Calculated properties

Nb2Ru (P4/mmm, no. 123)
functional: HISS
volume per atom: 16.3 Å³/atom

LaPb2 (I41/amd, no. 141)
functional: GGA-PBEsol
volume per atom: 32.6 Å³/atom

La5Ga (Cmmm)
functional: r²SCAN
formation energy per atom: -0.17 eV per atom

Ga3Al2P3Sb2 (R3m, no. 160)
functional: GGA-PBEsol
electronic DOS in a window of about ±0.2 eV centered on the Fermi energy: 0.032 states/eV per atom
arithmetic mean of the Voigt and Reuss shear moduli: 37.56 GPa
E_Hill: 95.02 GPa
single-crystal elastic constant C11: 121.0 GPa
single-crystal elastic constant C12: 42.99 GPa
single-crystal elastic constant C13: 34.63 GPa

Hf3Se4Te2 (C2/m, no. 12)
functional: HSE06+D3(BJ)
formation energy per atom: -1.34 eV per atom

Zr2S3Te (Pmn21, no. 31)
functional: rev-vdW-DF2
volume per atom: 25.6 Å³/atom

Lu2Ni2GeSi (P-6m2, no. 187)
functional: revTPSS
electronic DOS in a window of about ±0.2 eV centered on the Fermi energy: 0.538 states/eV per atom

Pb2Sn2SSe3 (Pmm2)
functional: GGA-PBEsol
formation energy per atom: -0.49 eV per atom